First-principles data

When a neutral B atom on C's site in H-covered 4H-SiC(0001) (0.98 nm² cell) is calculated with r²SCAN+rVV10, the mean B–host bond length d_avg at a site in the second atomic layer is 1.97 Å, the mean length of the B atom's bonds to the host (in the fourth atomic layer) is 1.95 Å and the mean bond length ⟨d(B–host)⟩ for B at a site in the 6th atomic layer is 1.94 Å.

When a vacancy of Ge in rutile GeO2 (P42/mnm) (charge -2, spin 1, about Ci symmetry, nucleus: O with 2 Ge at 1.77 to 1.78 Å, 2.77 Å from the atom with the most spin, mean of 2 alike) is calculated with HSE06 (remark: the sign means little, as η is near 1), the electric quadrupole interaction constant eQV_zz/h of O-17 is -6.88 MHz and the asymmetry parameter η is 0.94.

We ran HSE06 ΔSCF on r²SCAN+rVV10 geometries on an F atom (in F5W; bonded to W; one of 5 alike) of reacted WF6 (split into F5W (on O) and F (on Si)) on amorphous SiO2 bearing 4.1 OH groups per square nanometer (surface coverage 0.69 nm⁻²) (remark: its lab check passed, but had no case like this; one small patch, and a learned potential made the glass; the surface is metastable, as it has a lower form; other products may be lower; less sure, as electrons probably drifted into a level that the hole pulls down) and found that its F 1s binding energy (referenced to the vacuum level of the adsorbate-free surface, calibrated to one measured line) is 692.21 eV.

We ran r²SCAN+rVV10 on HfCl4 adsorbed on bare rutile TiO2(110) (coverage 0.87 per nm², intact) (remark: not checked against measurements; depends on the slab's thickness; at best metastable, as a reacted form is lower in r2SCAN+rVV10) and found that its adsorption energy (negative if bound) is -2.22 eV.

When the etch step (*Si)3SiCl + Cl(g) → (*Si)2SiCl2 + *Si• (Cl• breaking the Si-Si back bond) on (111) surface of silicon with one Cl atop every top-layer Si atom (1.15 nm² surface cell) is calculated with HSE06-D3(BJ)//r²SCAN+rVV10 (remark: this method missed its lab check on barriers; its electronic state is in doubt; semilocal DFT tends to lower or remove radicals' barriers; the etchant has already bound at the start; the saddle may be that of another motion), the barrier height measured from the initial state of the reaction path is 0.22 eV and the overall energy barrier (largest energy rise from any state to any later state) is 0.22 eV.

We ran RPBE on rescaled rev-vdW-DF2 geometries on Ru in place of one Rh atom 4.3 Å below the Rh(111) surface (remark: the same calculation in rev-vdW-DF2 missed its lab check on pure metals) and found that its Ru_Rh defect formation energy with chemical potentials from solid Ru and solid Rh is 0.03 eV.

We ran ωB97X-D3(BJ) on the gas-phase silylation Si(CH3)3(N(CH3)2) + Si2H6 → CH3N(CH3)Si(CH3)2SiH3 + SiH3CH3 and found that its activation entropy at 298 K and 1 bar relative to the separated reactants on the singlet surface is -198.1 J/(mol K) and its ZPE contribution to ΔH‡ relative to the separated reactants on the singlet surface is 11.3 kJ mol⁻¹.

When gaseous SiMe3Cl (name: chlorotrimethylsilane) is calculated with ωB97X-D3(BJ), the Si partial atomic charge (Hirshfeld) is 0.39 e, the charge per CH3 ligand (Hirshfeld) is -0.07 e and the Cl partial atomic charge (Hirshfeld) is -0.17 e.

We ran HSE06 on Cr on Si's site in zinc-blende SiGe (F-43m) (an ordered alloy, in its lowest form at each charge) (remark: not checked against measurements) and found that its (0/-1) charge transition level above the VBM at -1.5% hydrostatic volume change is 0.652 eV, its (0/-1) charge transition level above the VBM at +1.5% hydrostatic volume change is 0.650 eV, its defect level (0/-1) above Ev with -2% biaxial strain in the (001) plane, in the energetically preferred orientation is 0.412 eV, its defect level (0/-1) above Ev with +2% biaxial strain in the (001) plane, in the energetically preferred orientation is 0.398 eV, its ε(0/-1) − E_VBM for the lowest-energy orientation under [110] uniaxial stress at -1% strain is 0.552 eV and its ε(0/-1) − E_VBM for the lowest-energy orientation under [110] uniaxial stress at +1% strain is 0.544 eV.

We ran r2SCAN on Mo(Cl) Σ3 (111)/[1-10] symmetric tilt grain boundary, bcc Mo host with Cl at the boundary (solute coverage of one atom per 0.69 nm²) (remark: not checked against measurements) and found that its segregation energy to the free surface, referenced to a substitutional solute in bulk Mo, most favourable site on either fracture surface (negative favours segregation) is -6.33 eV.

We ran binary-encounter-Bethe (BEB) theory on Hartree-Fock orbitals with an ωB97M-V threshold on gaseous HfCl(OMe) (name: chloro(methoxo)hafnium) (remark: not checked against measurements; Hartree-Fock's electronic state may differ from DFT's; the spin-orbit correction may lower a closed shell slightly too much) and found that its total cross section for ionization by electron impact at 50 eV is 11.7 Å², its total cross section for ionization by electron impact at 70 eV is 12.2 Å², its total cross section for ionization by electron impact at 100 eV is 11.7 Å², its total cross section for ionization by electron impact at 200 eV is 9.19 Å², its total cross section for ionization by electron impact at 500 eV is 5.38 Å² and its total cross section for ionization by electron impact at 1000 eV is 3.26 Å².

We ran transition-state theory on HSE06-D3(BJ)//r²SCAN+rVV10 on the reaction FC6H4NH2 → FC6H4NH2* (which only swaps a proton with the surface) on amorphous HfO2 surface bearing 6.7 OH groups per nm² (10 Pa gas pressure, 1.19 nm² cell) (remark: r2SCAN+rVV10 missed its lab check on sticking probabilities; a lower path may exist; one patch of a glass that a learned potential made; other bonds change too; the product can fall back, so it assumes a further step that takes 1 s; the saddle may be that of another motion; the step only swaps a proton, and leaves the molecule whole) and found that its log10 of the net turnover frequency in s⁻¹ at 150 °C, neglecting competing reactions is -0.6, its log10 of the net turnover frequency in s⁻¹ at 250 °C, neglecting competing reactions is -0.4, its log10 of the net turnover frequency in s⁻¹ at 350 °C, neglecting competing reactions is -2.5 and its log10 of the net turnover frequency in s⁻¹ at 450 °C, neglecting competing reactions is -4.1.

We ran HSE06 on an O vacancy (charge +1; the missing O was bonded to 2 Ga and 2 Zn; nearest metals Zn at 1.7 Å, Ga at 1.8 Å, Ga at 2.2 Å, Zn at 2.9 Å and Ga at 3.6 Å) in a-GaZnO (Ga:Zn = 1:2) (remark: not checked against measurements; a learned potential made the glass) and found that its energy relative to the average of the states with one more and one fewer electron (positive means this form is never stable) is 0.85 eV.

We ran r2SCAN on tetragonal WSi2 (I4/mmm, No. 139) (C11b-type, sheared along [100] on the (013) plane, remaining stresses relaxed to zero) and found that its minimum W–Si distance at maximum stress among atoms that are neighbors in the unstrained crystal is 2.48 Å, its largest separation of initially neighbouring tungsten and silicon atoms at the highest stress reached is 2.97 Å, its smallest silicon–silicon separation at maximum stress between atoms that were neighbours at zero strain is 2.44 Å and its max. Si-Si interatomic distance at max. stress (zero-strain neighbor list) is 2.83 Å.

We ran rev-vdW-DF2 on HCN on Al-terminated gamma-TiAl(110) and found that its shortest C–Al bond length between adsorbate and surface is 2.00 Å, its shortest C–Ti bond length between adsorbate and surface is 2.36 Å, its shortest N–Al bond length between adsorbate and surface is 1.99 Å, its shortest N–Ti bond length between adsorbate and surface is 2.00 Å, its intramolecular C–H bond length of the adsorbed species is 1.10 Å and its intramolecular C–N bond length of the adsorbed species is 1.41 Å.

We ran r²SCAN-D4//ωB97X-D3(BJ) on the reactant complex of the gas-phase oxidative addition Mo(CH2CHCH2)Cp(CO) + H2O → MoH(CH2CHCH2)Cp(OH)(CO) (singlet) (remark: not checked against measurements) and found that its relative enthalpy at 298 K (vs. separated reactants) is -79.6 kJ mol⁻¹.

We ran LC-ωPBE-D3(BJ)/SMD//B3LYP-D4 on the aqueous cleavage of the Si-Si bond of Si(BH3⁻)(SiH3)(OH)-SiH3 (a cluster model of silicon with boron) by water (pure water, 3 explicit water molecules added, direct reaction, no adduct formed) (remark: this method missed its lab check) and found that its free energy of the pre-reaction complex with respect to the isolated reactants at 25 °C is 16.6 kJ mol⁻¹, its free energy of TS1 (forming Si-O, breaking Si-Si) relative to isolated reactants at 25 °C is 126.5 kJ mol⁻¹, its relative Gibbs energy ΔG of the intermediate (bond cleaved, incoming group bound to the central atom, 25 °C, separated reactants as zero) is 106.4 kJ mol⁻¹ and its relative Gibbs energy of the post-reaction complex (25 °C, separated reactants as zero) is -69.2 kJ mol⁻¹.

We ran r²SCAN+rVV10 on the reaction ScI3* → Sc vacancy + ScI3(g) at a top Sc atom (originally bonded to 5 F) on fivefold-coordinated site on ScF3(100) (1.62 nm² surface cell) (remark: not checked against measurements; a state may be metastable; the vacancy's form may be peculiar to r2SCAN+rVV10) and found that its energy to desorb the etch product is 4.59 eV.

We ran LDA on Hf0.5Zr0.5O2 in the tetragonal P42/nmc structure with Ta replacing 6.25% of the cations and N replacing 3.12% of the anions (cell and ions relaxed to zero stress, single Hf15Zr15Ta2O62N2 SQS cell) (remark: the same calculation in r2SCAN+rVV10 missed its lab check; the cell is held, and may deform if free; functionals disagree widely) and found that its ⟨ε^S⟩, static relative permittivity is 54.2, its minimum principal value of the static relative permittivity tensor at fixed strain is 20.0, its intermediate principal value of the clamped static dielectric tensor is 61.6 and its maximum principal static dielectric constant, strain-clamped is 81.1.

When freestanding monolayer h-BN with Sb substituted at the N site is calculated with HSE06 (remark: such values missed their lab check), the (+1/0) thermodynamic transition level above the valence band edge is -0.01 eV, the charge-state transition energy E(+1/0) on the absolute vacuum scale is -6.57 eV, the (0/-1) thermodynamic transition level above the valence band edge is 5.50 eV and the charge-state transition energy E(0/-1) on the absolute vacuum scale is -1.06 eV.

When the gas-phase conversion of InF3 to InF2I via protonolysis by HI with release of HF is calculated with r²SCAN-D4//ωB97X-D3(BJ), the ΔrH(298 K) is -91.6 kJ mol⁻¹.

When a hydroxyl's O at interstitial H (charge -1; with two electrons trapped on metals) in amorphous In-Ga-Zn oxide (In:Ga:Zn = 2:3:1) is calculated with HSE06 on r²SCAN geometries (remark: such values missed their lab check; a learned potential made the glass; some sites may ionize in a larger cell; some sites include a lasting rearrangement of the glass; most sites are probably less stable than at charge +1), the average absolute ¹⁷O quadrupole coupling constant C_Q for 8 sites is 5.45 MHz, the minimum magnitude of the ¹⁷O quadrupolar coupling constant C_Q over 8 sites is 4.79 MHz, the largest absolute ¹⁷O quadrupole coupling constant C_Q among 8 sites is 7.03 MHz and the ¹⁷O C_Q magnitude std. dev. (1σ, 8 sites) is 0.78 MHz.

We ran scalar-relativistic Hartree-Fock on an isolated Y⁰–Ta⁰ atom pair (lowest electronic state found, relative to the separated-atom limit) (remark: not checked against measurements) and found that its interatomic potential energy U(r) at r = 0.35 Å is 9616.2 eV, its interatomic potential energy U(r) at r = 0.4 Å is 6598.8 eV, its interatomic potential energy U(r) at r = 0.45 Å is 4649.5 eV, its interatomic potential energy U(r) at r = 0.5 Å is 3300.5 eV, its interatomic potential energy U(r) at r = 0.6 Å is 1724.2 eV and its interatomic potential energy U(r) at r = 0.7 Å is 979.0 eV.

We ran DD-PBE0 on substitutional N on the O site in amorphous In-Zn-O (In:Zn = 1:2) (3-fold O site, pre-defect bonds to Zn of 1.86/1.90/1.90 Å) (remark: a learned potential made the glass; not checked against measurements, and a related check on crystals missed; a single hole may be bound too weakly; one site in one model) and found that its (+1/0) thermodynamic transition level below the conduction band edge is 0.80 eV, its (0/-1) thermodynamic transition level below the conduction band edge is 0.62 eV, its (+1/0) thermodynamic transition level above the valence band edge is 2.11 eV and its (0/-1) thermodynamic transition level above the valence band edge is 2.30 eV.